First-principles data

- hexagonal La2O3 (space group P-3m1): DFT (r2SCAN) maximum polar-mode LO frequency ωLO 558 cm⁻¹